{"formula": "amorphous In-Ga-Zn oxide (In:Ga:Zn = 5:1:6)", "case": "Zn atom (bonded to 4 O at 1.92 to 2.12 Å), defect-free, quenched sample 6", "xc": "r2SCAN", "remark": "such values missed their lab check; a learned potential made the glass", "quadrupole coupling C_Q of ⁶⁷Zn [MHz]": 40.2, "field-gradient asymmetry η": 0.40}
{"formula": "amorphous multicomponent oxide with In, Ga and Zn cations in a mole ratio of 2:1:2", "case": "Zn atom (bonded to 3 O; to 4 O without the defect; 1.99 Å from the defect) at an O vacancy (charge 0; the missing O was bonded to 1 In, 1 Ga and 1 Zn; nearest metals Ga at 1.6 Å, In at 1.6 Å, Zn at 2.0 Å, In at 3.3 Å and Zn at 3.4 Å)", "xc": "r2SCAN", "remark": "such values missed their lab check; a learned potential made the glass", "quadrupole coupling C_Q of ⁶⁷Zn [MHz]": 27.2, "field-gradient asymmetry η": 0.81}
{"formula": "amorphous In-Zn-O with In:Zn = 2:1", "case": "Zn atom (bonded to 4 O and 1 H; to 4 O without the defect; 2.06 Å from the defect) at interstitial H (charge -1; as H on metal; nearest metals Zn at 1.9 Å, In at 2.0 Å, Zn at 2.1 Å, Zn at 2.8 Å and In at 3.3 Å)", "xc": "r2SCAN", "remark": "such values missed their lab check; a learned potential made the glass; usually not the lowest form at this charge", "quadrupole coupling C_Q of ⁶⁷Zn [MHz]": -11.1, "field-gradient asymmetry η": 0.82}
{"formula": "amorphous In-Zn-O with In:Zn = 1:3", "case": "Zn atom (bonded to 4 O at 1.89 to 2.09 Å), quenched structure 7, no defects", "xc": "HSE06 on r2SCAN geometries", "remark": "such values missed their lab check; a learned potential made the glass", "quadrupole coupling C_Q of ⁶⁷Zn [MHz]": 25.4}
{"formula": "amorphous Ga-Zn oxide (Ga:Zn = 1:5)", "case": "Zn atom (bonded to 4 O at 2.01 to 2.07 Å), defect-free, quenched sample 4", "xc": "r2SCAN", "remark": "such values missed their lab check; a learned potential made the glass", "quadrupole coupling C_Q of ⁶⁷Zn [MHz]": -15.9, "field-gradient asymmetry η": 0.80}
{"formula": "amorphous multicomponent oxide with In, Ga and Zn cations in a mole ratio of 1:3:6", "case": "Zn atom (bonded to 4 O; 3.60 Å from the defect) at interstitial H (charge -1; as a hydroxyl; nearest metals Zn at 2.3 Å, Zn at 2.5 Å, Ga at 2.6 Å, Ga at 2.6 Å and Zn at 2.7 Å)", "xc": "HSE06 on r2SCAN geometries", "remark": "such values missed their lab check; a learned potential made the glass; it may ionize in a larger cell; metals trap two of the electrons, and in HSE06 such forms are almost never as stable as charge +1", "quadrupole coupling C_Q of ⁶⁷Zn [MHz]": -26.5}
{"formula": "amorphous In-Zn oxide (In:Zn = 1:5)", "case": "Zn atom (neighbours O at 1.88, 2.03 and 2.20 Å; H at 1.56 Å; nearest metal Zn at 2.59 Å; 1.56 Å from the defect) at an O vacancy holding one H (charge -1; as H on metal; the missing O was bonded to 1 In and 3 Zn; nearest metals Zn at 1.6 Å, Zn at 1.9 Å, In at 2.1 Å, Zn at 2.5 Å and Zn at 3.1 Å)", "xc": "LAK on r2SCAN geometries", "remark": "such values missed their lab check; a learned potential made the glass; it may ionize in a larger cell; metals trap two of the electrons, and in HSE06 such forms are almost never as stable as charge +1; the sign means little, as η is near 1", "quadrupole coupling C_Q of ⁶⁷Zn [MHz]": 36.7, "field-gradient asymmetry η": 0.98}
{"formula": "amorphous multicomponent oxide with In, Ga and Zn cations in a mole ratio of 3:1:2", "case": "Zn atom (bonded to 4 O; 2.95 Å from the defect) at interstitial H (charge -1; as H on metal; nearest metals Zn at 1.6 Å, Zn at 1.8 Å, Zn at 3.0 Å, Zn at 3.6 Å and Ga at 3.7 Å)", "xc": "LAK on r2SCAN geometries", "remark": "such values missed their lab check; a learned potential made the glass; usually not the lowest form at this charge; includes a lasting rearrangement of the glass", "quadrupole coupling C_Q of ⁶⁷Zn [MHz]": -27.2}
{"formula": "amorphous In-Ga-Zn oxide (In:Ga:Zn = 2:1:3)", "case": "Zn atom (neighbours O at 1.93, 2.03, 2.09 and 2.09 Å; H at 1.74 Å; nearest metal Zn at 3.04 Å; 1.74 Å from the defect) at interstitial H (charge -1; as H on metal; nearest metals Zn at 1.7 Å, In at 1.8 Å, Zn at 2.7 Å, Zn at 2.8 Å and Zn at 3.0 Å)", "xc": "HSE06 on r2SCAN geometries", "remark": "such values missed their lab check; a learned potential made the glass; usually not the lowest form at this charge; includes a lasting rearrangement of the glass", "quadrupole coupling C_Q of ⁶⁷Zn [MHz]": -8.7, "field-gradient asymmetry η": 0.52}
{"formula": "amorphous In-Ga-Zn oxide (In:Ga:Zn = 1:1:4)", "case": "Zn atom (bonded to 4 O at 1.92 to 2.14 Å), defect-free, quenched sample 6", "xc": "HSE06 on r2SCAN geometries", "remark": "such values missed their lab check; a learned potential made the glass", "quadrupole coupling C_Q of ⁶⁷Zn [MHz]": 22.2}
{"formula": "amorphous multicomponent oxide with In, Ga and Zn cations in a mole ratio of 2:3:1", "case": "Zn atom (bonded to 4 O; 3.46 Å from the defect) at an O vacancy (charge 0; the missing O was bonded to 1 In and 2 Ga; nearest metals In at 1.3 Å, Ga at 1.8 Å, Ga at 2.4 Å, In at 3.3 Å and Zn at 3.5 Å)", "xc": "r2SCAN", "remark": "such values missed their lab check; a learned potential made the glass", "quadrupole coupling C_Q of ⁶⁷Zn [MHz]": -19.6, "field-gradient asymmetry η": 0.30}
{"formula": "amorphous Ga-Zn-O with Ga:Zn = 5:1", "case": "Zn atom (bonded to 4 O; 3.85 Å from the defect) at interstitial H (charge +1; as a hydroxyl; nearest metals Ga at 2.4 Å, Zn at 2.5 Å, Ga at 3.0 Å, Ga at 3.1 Å and Ga at 3.2 Å)", "xc": "LAK on r2SCAN geometries", "remark": "such values missed their lab check; a learned potential made the glass", "quadrupole coupling C_Q of ⁶⁷Zn [MHz]": -21.5}